Computed values

| Formula | Symmetry | Method | Band gap pressure coefficient [meV/GPa] | Calculated bandgap volume deformation potential α_V [eV] | Calculated change in the smallest direct energy gap per unit volumetric strain [eV] | Bulk modulus B [GPa] |
|---|---|---|---|---|---|---|
| BaAg2TiF8 | P2/m | r2SCAN meta-GGA | -102 | 3.46 | 2.07 | 34.0 |